Calculations on CaHgTe2 in P-421m with r2SCAN+rVV10 yield a net spin moment of 0.00 μB per atom.

Calculations on Y2Pt3Si in P2_1/c with DFT (r2SCAN) yield an atomic volume of 19.2 Å^3/atom.

Calculations on the (10-12) surface of BaCdInBi2 in P63/mmc with r2SCAN+rVV10 (remark: perhaps lowered by a distortion) yield a surface energy γ of 0.55 J m⁻².

With r2SCAN+rVV10, we obtain for Ba2(AsO4)F in P2_1/c an atomic volume of 17.8 Å^3/atom.

With r2SCAN+rVV10, we obtain for NbVS6 in Pm a max. atomic moment of 1.14 Bohr magnetons, a saturation magnetisation μ_0M_s of 0.00 T and an energy gain of the FM state over the most stable alternative spin configuration of -25 meV per magnetic atom.

Calculations on Fe2PdAs2 in I4/mmm with DFT (r2SCAN) (remark: the magnetic order is undecided) yield a net spin moment of 0.82 μB per atom.

Calculations on Y2RuO6 in Pbca with DFT (r2SCAN) yield a max. atomic moment of 0.85 Bohr magnetons, a saturation magnetisation μ_0M_s of 0.00 T and an energy gain of the FM state over the most stable alternative spin configuration of -11 meV per magnetic atom.

Calculations on Cu20Be6Si in Fm-3m with DFT (r2SCAN) yield an atomic volume of 10.8 Å^3/atom.

With r2SCAN+rVV10, we obtain for ZnSeF6 in P-1 a net spin moment of 0.00 μB per atom.

Calculations on B33 ZrPt with the RPA on formation and cohesion (on r2SCAN's orbitals) (remark: from hcp Zr) yield a RPA formation energy of -1.13 eV per atom. In experiments on it, the formation enthalpy is -190 kJ/mol.

With DFT (r2SCAN), we obtain for MgGa2SiO6 in Cmcm a formation energy per atom of -2.55 eV per atom.

Calculations on FeTe (ferrous telluride) in P6_3/mmc with r2SCAN with spin-orbit coupling in second variation yield a r2SCAN m_orb at the site with the largest local moment of 0.109 Bohr magnetons.

With DFT (r2SCAN), we obtain for Cs2PbCdSe4 in C2 a crystal density of 4.83 g/cm³, a signed distance to the hull of all other phases (positive above) of 81 meV per atom and a cohesive energy per atom of 2.81 eV per atom.

Calculations on ZrNbMoS5 in P3 with r2SCAN+rVV10 (remark: the magnetic order is undecided) yield a net spin moment of 0.00 μB per atom.

With r2SCAN+U, we obtain for Fe4Mo3O15 in P3 a shear modulus of elasticity of 17 GPa and a Young's modulus of 45 GPa.

Calculations on Si2Se3 in P1 with r2SCAN+rVV10 yield a formation energy per atom of -0.43 eV per atom.

With DFT (r2SCAN), we obtain for SrZrO3 (strontium zirconium trioxide) in P2_1/c a calculated energy gap of 4.81 eV.

Calculations on Cr2SnBi in P-6m2 with r2SCAN+rVV10 yield an atomic volume of 21.9 Å^3/atom.

With DFT (r2SCAN), we obtain for LiSrP in P6_3/mmc a net spin moment of 0.00 μB per atom.

Calculations on the (310) surface plane of V3SnC in Pm-3m with DFT (r2SCAN) yield a surface energy γ of 1.96 J m⁻².

With hybrid DFT (HSE06), we obtain for CdBr3Cl2 in P-1 a calculated energy gap of 2.65 eV.

Calculations on NbMoMn3P5 in P2_1/m with r2SCAN+rVV10 (remark: the magnetic order is undecided) yield a net spin moment of 0.00 μB per atom.

Calculations on Al2O2(CO3) in P-1 with HSE06+D3 yield a calculated direct gap Eg^dir of 6.94 eV and a crystal density of 2.96 g/cm³.

Calculations on Fe3Co5 in P4/mmm with DFT (r2SCAN) yield a formation energy per atom of -0.15 eV per atom.